First-principles data

HfAu3 (Pmmn), with the a axis shorter than b; PBEsol + Boltzmann transport (remark: the same calculation in r2SCAN missed its lab check); electrical resistivity due to phonon scattering at 373 K, current along a 25.6 μΩ cm; electrical resistivity due to phonon scattering at 373 K, current along b 16.9 μΩ cm; electron-phonon resistivity at 373 K along [001] 41.6 μΩ cm; phonon-limited electrical resistivity at 373 K, averaged over directions 24.5 μΩ cm
orthorhombic CaAg$_{2}$ (Imma); r2SCAN + Boltzmann transport (remark: this method missed its lab check); electrical resistivity due to phonon scattering at 373 K, current along a 7.22 μΩ cm; electrical resistivity due to phonon scattering at 373 K, current along b 13.3 μΩ cm; electron-phonon resistivity at 373 K along [001] 10.1 μΩ cm; phonon-limited electrical resistivity at 373 K, averaged over directions 9.61 μΩ cm
orthorhombic Lu$_{2}$Ni$_{2}$In (Cmmm), a < b setting; r2SCAN + Boltzmann transport (remark: this method missed its lab check); electrical resistivity due to phonon scattering at 373 K, current along a 13.1 μΩ cm; electrical resistivity due to phonon scattering at 373 K, current along b 42.7 μΩ cm; electron-phonon resistivity at 373 K along [001] 15.8 μΩ cm; phonon-limited electrical resistivity at 373 K, averaged over directions 18.4 μΩ cm